Compound & Symmetry & Functional & Result & measured \\
\hline
ilmenite-type ZnTiO3 & R-3 & optB86b-vdW & mass density 5.15 g/cc; energy relative to competing phases 7 meV per atom & density = 5.12 g/cm³ (298 K) \\
tetragonal Sc$_3$Ge$_2$ & P4/mbm & r2SCAN & formation energy -0.84 eV per atom & - \\